DFT results

crystal & space group & system & functional & remark & result \\
\hline
MoPt4 & I4/m & -1% biaxial strain in the (001) plane & MEAM (force field) & - & volume 15 Å³/atom \\
In3GaSeS3 & Pm & -3% biaxial strain in the (001) plane, other dimensions held & PBEsol & doubtful: it relaxed to a cell whose proportions differ from the given one's by over 8% & strain energy per atom 10.73 meV atom⁻¹; ⟨σ∥⟩ (tension positive) -2.745 GPa \\
Cs5H4F & C2/m, monoclinic & - & LDA & doubtful: it includes the strain energy of another functional's geometry & E_f -0.9 eV/atom \\
TaNb3Se8 & R-3m, rhombohedral & - & r2SCAN+D3(BJ) & - & DOS within ~0.4 eV of EF 0.519 states/eV per atom; maximum zone-centre phonon frequency ω_max of the modelled cell 304.6 cm^-1; mixing energy relative to TaSe2 and NbSe2 in the R-3m structure -1.728 meV atom⁻¹ \\
Y4Hf3ZrSb4 & C2/m, monoclinic & - & PBEsol & - & volume 24 Å³/atom \\
BiTaO4 (bismuth tantalate) & I4_1/a, tetragonal & - & HISS & - & min. optical phonon freq. at Γ (imag. as negative) 50.52 cm^-1 \\
Ca2AgAuCu2Si4 & C222 & - & HISS+SOC & - & volume 18 Å³/atom \\
NaY2AgSe4 & P2/m & at 2 GPa & LDA & - & calculated band-gap energy 1.4 eV \\